{"formula": "SnAg3Se4", "sg": "I-42m", "xc": "N12", "density of states within about 0.4 eV of the Fermi level [states/eV per atom]": 0.552}
{"formula": "Sc4Mg5", "sg": "I4/mmm", "xc": "r2SCAN+rVV10", "remark": "doubtful: the average over energy may be far from the value at the Fermi level itself, and can even change the other way", "density of states within about 0.4 eV of the Fermi level [states/eV per atom]": 0.909}
{"formula": "GdTe3", "case": "Br substituting for Te (6-fold site) in a sheet, 1 in 24", "xc": "DFT-HSE06", "density of states within about 0.4 eV of the Fermi level [states/eV per atom]": 0.191, "net spin moment of the cell [μB]": 55.81, "largest spin moment on one atom [μB]": 7.092}
{"formula": "Ir2NiGa", "sg": "Fm-3m", "case": "Ru substituting for Ir, 1 in 16", "xc": "DFT-PBEsol", "density of states within about 0.4 eV of the Fermi level [states/eV per atom]": 1.022, "spin polarisation near the Fermi level [%]": -13.78, "net spin moment of the cell [μB]": 10.84, "largest spin moment on one atom [μB]": 0.706}
{"formula": "Zr4CS", "sg": "P2/m", "xc": "DFT (LDA)", "density of states within about 0.4 eV of the Fermi level [states/eV per atom]": 0.711}
{"formula": "Cr2WTiN2", "sg": "P4mm", "case": "S-on-N substitution (S(N)) (next to 1 Cr, 1 Ti and 4 W), 1 of 8 replaced", "xc": "r2SCAN+rVV10", "density of states within about 0.4 eV of the Fermi level [states/eV per atom]": 0.461}
{"formula": "ε-Fe2N-type ditungsten carbide", "case": "In-on-W substitution (In(W)), 1 of 18 replaced", "xc": "DFT (LDA)", "density of states within about 0.4 eV of the Fermi level [states/eV per atom]": 0.506}
{"formula": "Al2CuNiPt2Ti2", "sg": "P-4m2", "case": "Mn-on-Cu substitution (Mn(Cu)), 1 of 4 replaced", "xc": "DFT-HSE06", "density of states within about 0.4 eV of the Fermi level [states/eV per atom]": 0.350}
{"formula": "ordered Sr0.75Ca0.25Ag", "sg": "P4/mmm", "case": "neutral missing Sr atom (v(Sr)) (site 1 of 3), simulation box of 32 atoms", "xc": "DFT-r2SCAN", "density of states within about 0.4 eV of the Fermi level [states/eV per atom]": 0.675}
{"formula": "Hf3Si", "sg": "Pm-3n", "case": "Ge-on-Si substitution (Ge(Si)), 25% Ge doping", "xc": "MS1", "density of states within about 0.4 eV of the Fermi level [states/eV per atom]": 1.017}
{"formula": "Cu3Ca2Ge", "sg": "P63/mmc", "case": "neutral missing Ge atom (v(Ge)), simulation box of 36 atoms", "xc": "DFT-r2SCAN", "density of states within about 0.4 eV of the Fermi level [states/eV per atom]": 0.411}
{"formula": "La5YIn6", "sg": "C2/m", "case": "neutral In vacancy (next to 6 In, 7 La and 1 Y), 24-atom cell", "xc": "HSE12s", "density of states within about 0.4 eV of the Fermi level [states/eV per atom]": 0.611}
{"formula": "Ni4AlGe", "sg": "Pmc21", "xc": "HISS", "density of states within about 0.4 eV of the Fermi level [states/eV per atom]": 0.244}
{"formula": "V6CoRh", "sg": "Pm-3", "xc": "BLYP", "density of states within about 0.4 eV of the Fermi level [states/eV per atom]": 1.081}
{"formula": "Y21Se12Cl2", "sg": "P-3", "case": "pair in the far arrangement", "xc": "DFT-PBEsol", "density of states within about 0.4 eV of the Fermi level [states/eV per atom]": 0.720, "interaction energy of the pair (negative for attraction) [eV]": 0.000}
{"formula": "InPt2MgBa", "sg": "I-4m2", "case": "Ni-on-Pt substitution (Ni(Pt)), 10% Ni doping", "xc": "DFT-HSE06", "density of states within about 0.4 eV of the Fermi level [states/eV per atom]": 0.416}